[HSE] ZnSe (space group Fm-3m), at 2 GPa: density of states within about 0.2 eV of the Fermi energy = 0.145 states/eV per atom
[r²SCAN+rVV10] MnIrO4 (space group P2/m) (remark: doubtful): density of states within about 0.2 eV of the Fermi energy = 0.328 states/eV per atom, spin polarization near EF = 77.56 %, maximum atom-resolved spin moment = 2.832 μ_B
[GGA-PBEsol] Sc5P4S (space group I4/mmm), external pressure of 6 GPa: density of states within about 0.2 eV of the Fermi energy = 0.195 states/eV per atom
[r²SCAN] Fe2Au6Li (space group C2/m): density of states within about 0.2 eV of the Fermi energy = 0.530 states/eV per atom, spin polarization near EF = -54.55 %, maximum atom-resolved spin moment = 3.461 μ_B
[GGA-PBEsol] AgCu2LaBi2 (space group P-3m1): density of states within about 0.2 eV of the Fermi energy = 0.132 states/eV per atom
[GGA-PBEsol] Sr2MgNbO6 (space group C2/m), (001) in-plane biaxial strain of +3%: density of states within about 0.2 eV of the Fermi energy = 0.737 states/eV per atom, total energy per atom referenced to zero strain = 15.46 meV atom⁻¹, ⟨σ∥⟩ (tension positive) = 6.545 GPa
[r²SCAN] L10 TiIr, [110] axis strained uniaxially by +1.6%: density of states within about 0.2 eV of the Fermi energy = 0.887 states/eV per atom, mean Fermi speed = 4.437 10⁵ m/s, total energy per atom referenced to zero strain = 2.349 meV atom⁻¹, uniaxial normal stress (compression negative) = 3.010 GPa
[BEEF-vdW] ZrRh4Ga3 (space group R-3m), (0001) in-plane biaxial strain of +1%: density of states within about 0.2 eV of the Fermi energy = 0.588 states/eV per atom
[TM] Hf4TaN4 (space group I4/m): density of states within about 0.2 eV of the Fermi energy = 0.282 states/eV per atom
[WC] Ta4Mo3Ir (space group Pmmm), (001) in-plane biaxial strain of +2.4%: density of states within about 0.2 eV of the Fermi energy = 0.582 states/eV per atom
[r²SCAN] NiAuSn (space group I4/mmm): density of states within about 0.2 eV of the Fermi energy = 0.635 states/eV per atom
[SOGGA] Ni3CuAl6 (space group P3m1): density of states within about 0.2 eV of the Fermi energy = 0.236 states/eV per atom
[DFT-LDA] HfWS3Se (space group R3m), at the lattice parameters of TiWS3Se: density of states within about 0.2 eV of the Fermi energy = 0.216 states/eV per atom
[SCAN+rVV10] GaSb3P3As (space group Pm): density of states within about 0.2 eV of the Fermi energy = 0.219 states/eV per atom
[r²SCAN+rVV10] Ni5GaSe2 (space group I4/mmm), (001) in-plane biaxial strain of -1%: density of states within about 0.2 eV of the Fermi energy = 0.481 states/eV per atom, total energy per atom referenced to zero strain = 1.733 meV atom⁻¹, ⟨σ∥⟩ (tension positive) = -2.065 GPa
[WC] MnBiO3 (space group Pm-3m): density of states within about 0.2 eV of the Fermi energy = 0.280 states/eV per atom, spin polarization near EF = -19.07 %, maximum atom-resolved spin moment = 3.047 μ_B [experimental value: MnBiO3 (monoclinic perovskite, C2): ordered moment 3.2 μB (for Mn, 20 K, neutron powder diffraction)]
[r²SCAN] NbMoW5 (space group Cm), (001) in-plane biaxial strain of +3%: density of states within about 0.2 eV of the Fermi energy = 0.398 states/eV per atom, total energy per atom referenced to zero strain = 41.72 meV atom⁻¹, ⟨σ∥⟩ (tension positive) = 13.74 GPa
[HSE] Mg2Cu (space group P-3m1), on the lattice of Al2Cu: density of states within about 0.2 eV of the Fermi energy = 0.247 states/eV per atom
[rev-vdW-DF2] Ta2PdS6 (space group C2/m), -0.75% biaxial strain in the (001) plane: density of states within about 0.2 eV of the Fermi energy = 0.142 states/eV per atom
[HISS] VCu3 (space group P63/mmc): density of states within about 0.2 eV of the Fermi energy = 0.349 states/eV per atom, maximum atom-resolved spin moment = 2.872 μ_B
[DFT-LDA] TiCu2Al (space group Fm-3m): density of states within about 0.2 eV of the Fermi energy = 0.412 states/eV per atom, mean Fermi speed = 5.062 10⁵ m/s
[DFT-LDA] HfZr3Ni2Ge2Si2 (space group Cm), at 10 GPa: density of states within about 0.2 eV of the Fermi energy = 0.560 states/eV per atom
[HISS] Sc2FeGaC (space group P4/mmm): density of states within about 0.2 eV of the Fermi energy = 0.407 states/eV per atom
[HSE] YPd5Se (space group P4/mmm), +3% uniaxial strain along [001], other dimensions held: density of states within about 0.2 eV of the Fermi energy = 0.361 states/eV per atom
[vdW-DF-cx] NbAlF3 (space group Pm-3m), at the lattice parameters of NbInF3: density of states within about 0.2 eV of the Fermi energy = 1.321 states/eV per atom
[SCAN+rVV10] In3GaN3Sb (space group P3m1), at the lattice parameters of In3AlN3Sb: density of states within about 0.2 eV of the Fermi energy = 0.202 states/eV per atom
[HSEsol] CaRu2BGe2 (space group P4/mmm): density of states within about 0.2 eV of the Fermi energy = 0.263 states/eV per atom
[r²SCAN] FePt (space group R-3m): density of states within about 0.2 eV of the Fermi energy = 0.797 states/eV per atom, mean Fermi speed = 4.535 10⁵ m/s, spin polarization near EF = -59.83 %, maximum atom-resolved spin moment = 3.140 μ_B [experimental value: FePt (CuAuI type, P4/mmm): ordered moment 2.8 μB (for Fe, 300 K, ordered, moment parallel to c, neutron diffraction)]
[GGA-PBEsol] Mn4Fe2AlGa (space group Pmmm) (remark: doubtful: the average over energy may be far from the value at the Fermi level itself, and can even change the other way): density of states within about 0.2 eV of the Fermi energy = 0.795 states/eV per atom
[PBEsol+SOC] EuMg2AgSi (space group I4mm): density of states within about 0.2 eV of the Fermi energy = 1.377 states/eV per atom, maximum atom-resolved spin moment = 6.465 μ_B, largest absolute orbital contribution to an atom's magnetic moment = 0.528 μ_B
[HSE] ruthenium (space group Pm-3n): density of states within about 0.2 eV of the Fermi energy = 0.707 states/eV per atom
[DFT-LDA] PtWS4 (space group R-3m), on the lattice of PtWSe4: density of states within about 0.2 eV of the Fermi energy = 0.275 states/eV per atom